Computed values

MgCu2 (Fd-3m); r2SCAN meta-GGA; resistivity rise at 300 K 0.36 % per K; resistivity at 77 K 0.71 μΩ cm; resistivity of 8nm wire along best of three axes at 300 K 15 μΩ cm; current weighted mean free path at 300 K 19 nm; Drude lifetime at 300 K 17 fs; electronic thermal conductivity by Wiedemann Franz at 300 K 160 W/(m K)
C14 Laves phase CsNa2 (P63/mmc); r2SCAN meta-GGA; resistivity rise at 300 K 0.34 % per K; resistivity at 77 K 8.0 μΩ cm; resistivity of 8nm wire along best of three axes at 300 K 55 μΩ cm; current weighted mean free path at 300 K 11 nm; Drude lifetime at 300 K 18 fs; electronic thermal conductivity by Wiedemann Franz at 300 K 21 W/(m K)
CaNiAl9 (P63/mmc); r2SCAN meta-GGA; resistivity rise at 300 K 0.38 % per K; resistivity at 77 K 2.1 μΩ cm; resistivity of 8nm wire along best of three axes at 300 K 29 μΩ cm; current weighted mean free path at 300 K 11 nm; Drude lifetime at 300 K 13 fs; electronic thermal conductivity by Wiedemann Franz at 300 K 45 W/(m K)
Ta$_3$Al$_2$C (tantalum aluminum carbide) (P4$_1$32); r2SCAN meta-GGA; resistivity rise at 300 K 0.38 % per K; resistivity at 77 K 10 μΩ cm; resistivity of 8nm wire along best of three axes at 300 K 120 μΩ cm; current weighted mean free path at 300 K 5.6 nm; Drude lifetime at 300 K 14 fs; electronic thermal conductivity by Wiedemann Franz at 300 K 10 W/(m K)
V$_2$H (vanadium hydride) (I4$_1$/amd); r2SCAN meta-GGA; resistivity rise at 300 K 0.41 % per K; resistivity at 77 K 2.4 μΩ cm; resistivity of 8nm wire along best of three axes at 300 K 32 μΩ cm; current weighted mean free path at 300 K 3.7 nm; Drude lifetime at 300 K 7.1 fs; electronic thermal conductivity by Wiedemann Franz at 300 K 29 W/(m K)
Ni3Sn4 (R-3m); PBEsol + spin-orbit coupling; resistivity rise at 300 K 0.36 % per K; resistivity at 77 K 1.2 μΩ cm; resistivity of 8nm wire along best of three axes at 300 K 16 μΩ cm; current weighted mean free path at 300 K 16 nm; Drude lifetime at 300 K 19 fs; electronic thermal conductivity by Wiedemann Franz at 300 K 100 W/(m K)
Y2Ni2Ga (Immm); r2SCAN meta-GGA; resistivity rise at 300 K 0.35 % per K; resistivity at 77 K 5.3 μΩ cm; resistivity of 8nm wire along best of three axes at 300 K 24 μΩ cm; current weighted mean free path at 300 K 5.0 nm; Drude lifetime at 300 K 10 fs; electronic thermal conductivity by Wiedemann Franz at 300 K 24 W/(m K)
LuCoC$_2$ (lutetium cobalt carbide) (Amm2); r2SCAN meta-GGA; resistivity rise at 300 K 0.45 % per K; resistivity at 77 K 3.7 μΩ cm; resistivity of 8nm wire along best of three axes at 300 K 38 μΩ cm; current weighted mean free path at 300 K 5.3 nm; Drude lifetime at 300 K 17 fs; electronic thermal conductivity by Wiedemann Franz at 300 K 17 W/(m K)